DFT results

Compound	Space group	Case	Theory	Remark	Surface formation energy [J/m²]
(010)-oriented Pb₄SnSe₂Te₃ surface	Imm2, orthorhombic	12.6 Å thin film	r2SCAN+rVV10	doubtful: it includes the strain energy of another functional's geometry	0.27
Cd2ZnSSe2	P3m1	(11-20) surface, 10.3 Å film	DFT-r2SCAN	-	0.38
(001)-oriented Na₂Cu₂ZrS₄ surface	C2/m, monoclinic	19.5 Å thin film	SevenNet-0+D3(BJ) (machine-learned potential)	-	0.50
(110)-oriented HfPdCu surface	P4/mmm, tetragonal	4.7 Å thin film	DFT-r2SCAN	-	1.67
LaNi4Si2	I4/mcm	(101) surface, 5.1 Å film	DFT (LDA)	doubtful: it includes the strain energy of another functional's geometry	1.83
(112̄0)-oriented Zr₂Ni₃Sn₂ surface	R3m, rhombohedral	10.9 Å thin film	DFT-HSE06	doubtful: it includes the strain energy of another functional's geometry	1.81
(311)-oriented VRh₃ surface	Pm3̄m, cubic	5.7 Å thin film	DFT-r2SCAN	-	2.82
MgLaIrGe2	I-4m2	(100) surface, 8.3 Å film	rev-vdW-DF2	doubtful: it includes the strain energy of another functional's geometry	1.35
(110)-oriented Nb₄Ru₅Zn surface	P4/mmm, tetragonal	6.7 Å thin film	MACE-MPA-0 (machine-learned potential)	-	1.84
(010)-oriented La₃Ni₄Si₂ surface	C2/m, monoclinic	6.0 Å thin film	DFT-r2SCAN	-	1.42
(112̄0)-oriented HfAuIn surface	P6̄m2, hexagonal	7.0 Å thin film	BEEF-vdW	doubtful: it includes the strain energy of another functional's geometry	1.16
(100)-oriented PtPd₂Ag₆ surface	C2/m, monoclinic	16.9 Å thin film	EAM (force field)	-	1.32
Cd5S4Se	R-3m	(11-20) surface, 7.7 Å film	vdW-DF	doubtful: it includes the strain energy of another functional's geometry	0.57
(311)-oriented face-centered cubic Ir surface	-	3.5 Å thin film	HSE03	doubtful: it includes the strain energy of another functional's geometry	3.06
(110)-oriented Ca₃Pd₂Au surface	P4/mmm, tetragonal	7.4 Å thin film	PET-MAD-S 1.6 (machine-learned potential)	-	0.80
(110)-oriented AgInSn₃ surface	C2/m, monoclinic	12.7 Å thin film	OFR2	doubtful: it includes the strain energy of another functional's geometry	0.48